{"compound": "tetragonal C4Ta3Zr", "space_group": "I4/mmm", "method": "r2SCAN", "abs. cross section per particle volume (small sphere in water, 400–700 nm) [μm²/μm³]": 25, "abs. cross section per particle volume (small sphere in water, 700–1350 nm) [μm²/μm³]": 5.4}
{"compound": "rhombohedral CoCr3Ti2", "space_group": "R-3m", "method": "r2SCAN", "CIELAB lightness L*": 82, "a*": 0.00, "colour coordinate b*": 2, "metric chroma C*ab": 2}
{"compound": "orthorhombic BeRbScSe3", "space_group": "Cmcm", "method": "r²SCAN+rVV10", "energy above the convex hull [meV atom⁻¹]": 0.0, "cohesive energy Ec [eV/atom]": 4.41, "mass per unit volume [g cm⁻³]": 4.21}
{"compound": "rhombohedral NbO24P6Sb3", "space_group": "R3", "method": "r2SCAN", "B [GPa]": 62.6}
{"compound": "triclinic C20H20Cl4I2N4", "space_group": "P-1", "method": "r²SCAN+rVV10", "shear elastic modulus [GPa]": 4.2, "elastic modulus (E) [GPa]": 11.4, "Poisson coefficient": 0.35, "mass per unit volume [g cm⁻³]": 2.08, "B [GPa]": 11.9, "universal elastic anisotropy index": 6.4}
{"compound": "tetragonal Ca2Ge3Pt4Ti", "space_group": "P-4m2", "method": "r2SCAN", "interband ε2 averaged over 800–2500 nm": 27}
{"compound": "C15H6BrNO3", "space_group": "P-1", "method": "r²SCAN+rVV10", "effective mass mn* for electrons 2° away from the a axis [m_0]": 1.4, "me* at 13° from b [m_0]": 4.1}
{"compound": "trigonal O8RbS2Sc", "space_group": "P-3m1", "method": "r2SCAN", "Sc quadrupolar coupling constant CQ (absolute value) [MHz]": 0.928, "highest zero-field quadrupole resonance frequency of the Sc nuclei [MHz]": 0.199, "electric field gradient (EFG) Vzz at sulfur nuclei [×10²¹ V/m²]": -3.47, "ηQ(S)": 0.00, "S quadrupolar coupling constant CQ (absolute value) [MHz]": 5.82, "highest zero-field quadrupole resonance frequency of the S nuclei [MHz]": 2.91}
{"compound": "rock-salt tin antimonide", "system": "121Sb Mössbauer spectroscopy", "method": "r²SCAN+rVV10", "δ(Sb) relative to InSb [mm/s]": -1.33, "Sb quadrupole interaction eQV_zz [mm/s]": 0.00}
{"compound": "hexagonal PtSr", "space_group": "P63/mmc", "method": "r2SCAN", "D(EF) with spin-orbit interaction [per eV per atom]": 0.30}
{"compound": "orthorhombic CoF6K2Li", "space_group": "Immm", "method": "HSE06", "theoretical lowest direct bandgap [eV]": 4.05}
{"compound": "rhombohedral NSnTi6", "space_group": "R-3m", "method": "r2SCAN", "Bader volume averaged over Ti sites [Å3]": 14.7, "Bader volume averaged over Sn sites [Å3]": 28.1, "Bader volume averaged over N sites [Å3]": 12.3}